Relaxed structures from a DFT study of an SnS-type monolayer of SnGeS2 (Ge and S above, Sn and S below)

They can include metastable forms, forms that only their symmetry keeps from distorting, and reference structures, such as a clean host or a free molecule. Many lattices were held, and may come from another functional.

A free-standing sheet (1 Ge, 2 S and 1 Sn atoms), relaxed in r2SCAN+rVV10 with the lattice free:
4
Lattice="4.5186 0 0 0 3.7306 0 0 0 17" pbc="T T F"
Sn 2.723 1.865 7.107
S 4.494 0 7.566
S 2.112 1.865 9.614
Ge 0.529 0 9.894

A free-standing sheet (1 Ge, 2 S and 1 Sn atoms), relaxed in r2SCAN+rVV10:
4
Lattice="4.5186 0 0 0 3.7306 0 0 0 17" pbc="T T F"
Sn 2.465 1.865 7.222
S 0.205 0 7.464
S 2.465 1.865 9.72
Ge 0.205 0 9.773

A free-standing sheet (1 Ge, 2 S and 1 Sn atoms), relaxed in r2SCAN+rVV10:
4
Lattice="4.5186 0 0 0 3.7306 0 0 0 17" pbc="T T F"
Sn 2.723 1.866 7.087
S 4.495 0 7.544
S 2.113 1.866 9.595
Ge 0.528 3.73 9.872

A free-standing sheet (1 Ge, 2 S and 1 Sn atoms), relaxed in r2SCAN+rVV10:
4
Lattice="4.5186 0 0 0 3.7306 0 0 0 17" pbc="T T F"
Sn 2.021 1.865 7.066
S 0.206 0 7.577
S 2.365 1.865 9.615
Ge 0.748 0 9.923

A free-standing sheet (1 Ge, 2 S and 1 Sn atoms), relaxed in r2SCAN+rVV10:
4
Lattice="4.5186 0 0 0 3.7306 0 0 0 17" pbc="T T F"
S 1.139 0 6.982
Sn 2.72 1.865 7.818
Ge 0.099 0 9.156
S 1.382 1.865 10.043

A free-standing sheet (1 Ge, 2 S and 1 Sn atoms), relaxed in r2SCAN+rVV10 with the lattice free:
4
Lattice="3.968 0 0 0 3.968 0 0 0 17" pbc="T T F"
Sn 2.164 1.984 7.117
S 0.18 0 7.53
S 2.164 1.984 9.667
Ge 0.18 0 9.866

A free-standing sheet (1 Ge, 2 S and 1 Sn atoms), relaxed in r2SCAN+rVV10 with the lattice free:
4
Lattice="4.0137 0.0307 0 0.0307 4.0137 0 0 0 17" pbc="T T F"
Sn 2.267 2.086 7.107
S 0.128 3.93 7.543
S 2.061 1.88 9.649
Ge 0.349 0.167 9.881

A free-standing sheet (1 Ge, 2 S and 1 Sn atoms), relaxed in r2SCAN+rVV10:
4
Lattice="4.5186 0 0 0 3.7306 0 0 0 17" pbc="T T F"
Sn 2.465 1.933 7.205
S 0.205 3.65 7.488
S 2.465 1.657 9.695
Ge 0.205 0.222 9.792

A free-standing sheet (1 Ge, 2 S and 1 Sn atoms), relaxed in r2SCAN+rVV10 while held at one point of the path of reversal:
4
Lattice="4.5186 0 0 0 3.7306 0 0 0 17" pbc="T T F"
Sn 1.932 1.865 7.036
S 0.22 0 7.595
S 2.448 1.866 9.581
Ge 0.739 3.729 9.923

A free-standing sheet (1 Ge, 2 S and 1 Sn atoms), relaxed in r2SCAN+rVV10:
4
Lattice="4.5186 0 0 0 3.7306 0 0 0 17" pbc="T T F"
Sn 2.205 1.865 7.106
S 0.435 0 7.566
S 2.818 1.865 9.614
Ge 4.401 0 9.894

A free-standing sheet (1 Ge, 2 S and 1 Sn atoms), relaxed in r2SCAN with the lattice free:
4
Lattice="4.6599 0 0 0 3.7161 0 0 0 17" pbc="T T F"
Sn 2.844 1.858 7.073
S 4.612 0 7.522
S 2.146 1.858 9.564
Ge 0.564 0 9.841

A free-standing sheet (1 Ge, 2 S and 1 Sn atoms), relaxed in r2SCAN:
4
Lattice="4.6599 0 0 0 3.7161 0 0 0 17" pbc="T T F"
Sn 2.542 1.858 7.249
S 0.212 0 7.449
Ge 0.212 0 9.745
S 2.542 1.858 9.728

A free-standing sheet (1 Ge, 2 S and 1 Sn atoms), relaxed in r2SCAN:
4
Lattice="4.6599 0 0 0 3.7161 0 0 0 17" pbc="T T F"
Sn 2.844 1.858 7.095
S 4.612 0 7.544
S 2.147 1.858 9.586
Ge 0.564 3.716 9.863

A free-standing sheet (1 Ge, 2 S and 1 Sn atoms), relaxed in r2SCAN:
4
Lattice="4.6599 0 0 0 3.7161 0 0 0 17" pbc="T T F"
Sn 2.038 1.858 7.065
S 0.242 0 7.57
S 2.421 1.858 9.616
Ge 0.807 0 9.921

A free-standing sheet (1 Ge, 2 S and 1 Sn atoms), relaxed in r2SCAN:
4
Lattice="4.6599 0 0 0 3.7161 0 0 0 17" pbc="T T F"
S 1.189 0 6.992
Sn 2.784 1.858 7.833
Ge 0.12 0 9.141
S 1.414 1.858 10.034

A free-standing sheet (1 Ge, 2 S and 1 Sn atoms), relaxed in r2SCAN with the lattice free:
4
Lattice="3.9918 0 0 0 3.9918 0 0 0 17" pbc="T T F"
Sn 2.177 1.996 7.132
S 0.181 0 7.512
S 2.177 1.996 9.678
Ge 0.181 0 9.849

A free-standing sheet (1 Ge, 2 S and 1 Sn atoms), relaxed in r2SCAN with the lattice free:
4
Lattice="4.0441 0.0336 0 0.0336 4.0441 0 0 0 17" pbc="T T F"
Sn 2.295 2.113 7.121
S 0.129 3.957 7.528
S 2.067 1.885 9.657
Ge 0.355 0.173 9.865

A free-standing sheet (1 Ge, 2 S and 1 Sn atoms), relaxed in r2SCAN:
4
Lattice="4.6599 0 0 0 3.7161 0 0 0 17" pbc="T T F"
Sn 2.542 1.957 7.233
S 0.212 3.629 7.476
S 2.542 1.608 9.699
Ge 0.212 0.238 9.763

A free-standing sheet (1 Ge, 2 S and 1 Sn atoms), relaxed in r2SCAN while held at one point of the path of reversal:
4
Lattice="4.6599 0 0 0 3.7161 0 0 0 17" pbc="T T F"
Sn 1.94 1.858 7.03
S 0.241 0 7.602
S 2.508 1.858 9.573
Ge 0.818 0 9.928

A free-standing sheet (1 Ge, 2 S and 1 Sn atoms), relaxed in r2SCAN:
4
Lattice="4.6599 0 0 0 3.7161 0 0 0 17" pbc="T T F"
Sn 2.239 1.858 7.116
S 0.471 0 7.565
S 2.937 1.858 9.606
Ge 4.519 0 9.884

A free-standing sheet (1 Ge, 2 S and 1 Sn atoms), relaxed in PBEsol with the lattice free:
4
Lattice="4.1431 0 0 0 3.862 0 0 0 17" pbc="T T F"
Sn 2.36 1.931 7.109
S 0.073 0 7.442
S 2.047 1.931 9.654
Ge 0.416 0 9.795

A free-standing sheet (1 Ge, 2 S and 1 Sn atoms), relaxed in PBEsol:
4
Lattice="4.1431 0 0 0 3.862 0 0 0 17" pbc="T T F"
Sn 2.26 1.931 7.211
S 0.188 0 7.443
S 2.26 1.931 9.749
Ge 0.188 0 9.788

A free-standing sheet (1 Ge, 2 S and 1 Sn atoms), relaxed in PBEsol:
4
Lattice="4.1431 0 0 0 3.862 0 0 0 17" pbc="T T F"
Sn 2.359 1.931 7.157
S 0.073 0 7.49
S 2.048 1.931 9.702
Ge 0.416 0 9.842

A free-standing sheet (1 Ge, 2 S and 1 Sn atoms), relaxed in PBEsol:
4
Lattice="4.1431 0 0 0 3.862 0 0 0 17" pbc="T T F"
S 1.004 0 6.957
Sn 2.537 1.931 7.758
Ge 0.053 0 9.226
S 1.303 1.931 10.059

A free-standing sheet (1 Ge, 2 S and 1 Sn atoms), relaxed in PBEsol with the lattice free:
4
Lattice="3.9545 0 0 0 3.9545 0 0 0 17" pbc="T T F"
Sn 2.157 1.977 7.18
S 0.18 0 7.465
S 2.157 1.977 9.733
Ge 0.18 0 9.815

A free-standing sheet (1 Ge, 2 S and 1 Sn atoms), relaxed in PBEsol with the lattice free:
4
Lattice="3.982 0.0201 0 0.0201 3.982 0 0 0 17" pbc="T T F"
Sn 2.211 2.031 7.169
S 0.143 3.925 7.475
S 2.071 1.891 9.72
Ge 0.321 0.14 9.828

A free-standing sheet (1 Ge, 2 S and 1 Sn atoms), relaxed in PBEsol:
4
Lattice="4.1431 0 0 0 3.862 0 0 0 17" pbc="T T F"
Sn 2.26 1.956 7.192
S 0.188 3.799 7.461
S 2.26 1.788 9.732
Ge 0.188 0.18 9.808

A free-standing sheet (1 Ge, 2 S and 1 Sn atoms), relaxed in PBEsol while held at one point of the path of reversal:
4
Lattice="4.1431 0 0 0 3.862 0 0 0 17" pbc="T T F"
Sn 2.207 1.931 7.197
S 0.167 0 7.452
S 2.19 1.931 9.742
Ge 0.333 0 9.801

A free-standing sheet (1 Ge, 2 S and 1 Sn atoms), relaxed in PBEsol while held at one point of the path of reversal:
4
Lattice="4.1431 0 0 0 3.862 0 0 0 17" pbc="T T F"
Sn 2.251 1.917 7.173
S 0.157 0.044 7.436
S 2.185 2.03 9.717
Ge 0.304 3.733 9.785

A free-standing sheet (1 Ge, 2 S and 1 Sn atoms), relaxed in PBEsol:
4
Lattice="4.1431 0 0 0 3.862 0 0 0 17" pbc="T T F"
Sn 2.16 1.931 7.157
S 0.304 0 7.49
S 2.473 1.931 9.702
Ge 4.104 0 9.843

A free-standing sheet (1 Ge, 2 S and 1 Sn atoms), relaxed in LDA with the lattice free:
4
Lattice="4.078 0 0 0 3.8299 0 0 0 17" pbc="T T F"
Sn 2.313 1.915 7.095
S 0.075 0 7.467
S 2.029 1.915 9.632
Ge 0.404 0 9.805

A free-standing sheet (1 Ge, 2 S and 1 Sn atoms), relaxed in LDA:
4
Lattice="4.078 0 0 0 3.8299 0 0 0 17" pbc="T T F"
Sn 2.224 1.915 7.199
S 0.185 0 7.467
S 2.224 1.915 9.731
Ge 0.185 0 9.801

A free-standing sheet (1 Ge, 2 S and 1 Sn atoms), relaxed in LDA:
4
Lattice="4.078 0 0 0 3.8299 0 0 0 17" pbc="T T F"
Sn 2.312 1.915 7.144
S 0.074 0 7.517
S 2.029 1.915 9.682
Ge 0.404 0 9.856

A free-standing sheet (1 Ge, 2 S and 1 Sn atoms), relaxed in LDA:
4
Lattice="4.078 0 0 0 3.8299 0 0 0 17" pbc="T T F"
S 0.973 0 6.968
Sn 2.51 1.915 7.74
Ge 0.038 0 9.244
S 1.299 1.915 10.048

A free-standing sheet (1 Ge, 2 S and 1 Sn atoms), relaxed in LDA with the lattice free:
4
Lattice="3.9144 0 0 0 3.9144 0 0 0 17" pbc="T T F"
Sn 2.135 1.957 7.167
S 0.178 0 7.492
S 2.135 1.957 9.711
Ge 0.178 0 9.829

A free-standing sheet (1 Ge, 2 S and 1 Sn atoms), relaxed in LDA with the lattice free:
4
Lattice="3.9379 0.0183 0 0.0183 3.9379 0 0 0 17" pbc="T T F"
Sn 2.183 2.005 7.156
S 0.139 3.881 7.503
S 2.055 1.877 9.698
Ge 0.313 0.135 9.841

A free-standing sheet (1 Ge, 2 S and 1 Sn atoms), relaxed in LDA:
4
Lattice="4.078 0 0 0 3.8299 0 0 0 17" pbc="T T F"
Sn 2.224 1.938 7.179
S 0.185 3.765 7.486
S 2.224 1.784 9.713
Ge 0.185 0.173 9.821

A free-standing sheet (1 Ge, 2 S and 1 Sn atoms), relaxed in LDA while held at one point of the path of reversal:
4
Lattice="4.078 0 0 0 3.8299 0 0 0 17" pbc="T T F"
Sn 2.202 1.915 7.189
S 0.156 0 7.474
S 2.151 1.915 9.725
Ge 0.311 0 9.811

A free-standing sheet (1 Ge, 2 S and 1 Sn atoms), relaxed in LDA while held at one point of the path of reversal:
4
Lattice="4.078 0 0 0 3.8299 0 0 0 17" pbc="T T F"
Sn 2.228 1.902 7.161
S 0.15 0.044 7.46
S 2.148 2.002 9.698
Ge 0.294 3.712 9.797

A free-standing sheet (1 Ge, 2 S and 1 Sn atoms), relaxed in LDA:
4
Lattice="4.078 0 0 0 3.8299 0 0 0 17" pbc="T T F"
Sn 2.136 1.915 7.145
S 0.296 0 7.517
S 2.42 1.915 9.682
Ge 4.045 0 9.855

A free-standing sheet (4 Ge, 8 S and 4 Sn atoms), loosely relaxed in r2SCAN+rVV10:
16
Lattice="9.0372 0 0 0 7.4613 0 0 0 17" pbc="T T F"
S 8.42 0.387 7.048
Sn 2.547 1.811 6.971
S 3.902 4.117 7.048
Sn 7.065 5.543 6.971
S 4.716 0.38 7.676
S 0.197 4.111 7.675
Sn 6.669 2.123 7.777
Sn 2.15 5.853 7.777
Ge 0.134 0.128 9.327
Ge 4.652 3.858 9.327
S 1.945 1.768 9.484
S 6.463 5.498 9.485
Ge 0.309 3.499 10.009
Ge 4.828 7.229 10.009
S 7.594 1.737 10.149
S 3.076 5.468 10.149

A free-standing sheet (4 Ge, 8 S and 4 Sn atoms), loosely relaxed in r2SCAN+rVV10:
16
Lattice="9.0372 0 0 0 7.4613 0 0 0 17" pbc="T T F"
Sn 6.57 1.616 6.909
Sn 2.053 5.346 6.91
S 3.917 3.379 6.962
S 8.435 7.11 6.962
S 0.375 3.415 7.687
S 4.893 7.146 7.687
Sn 2.263 1.494 7.808
Sn 6.782 5.225 7.807
Ge 8.811 0.317 9.23
Ge 4.293 4.047 9.231
S 6.892 1.82 9.489
S 2.374 5.551 9.489
Ge 5.05 0.328 10.012
Ge 0.531 4.058 10.012
S 3.301 2.091 10.125
S 7.82 5.822 10.125
